bare Ir(111) substrate, ordered monolayer of the phosphonic acid C11H25O4P (R-PO(OH)2 → RPO3H* + ½ H2, R = 11-hydroxyundecyl), 3.93 molecules per nm², 1 per cell by optB88-vdW on rev-vdW-DF2 geometries (remark: not checked against measurements; noisy by about 0.05 eV) => bare-surface work function Φ_0 5.77 eV